First-principles data

optB88-vdW predicts that Sr4As3PF4 in No. 8 (remark: doubtful: it includes the strain energy of another functional's geometry) has a mixing enthalpy with respect to Cmcm SrAsF and Cmcm SrPF of 4.660 meV/atom.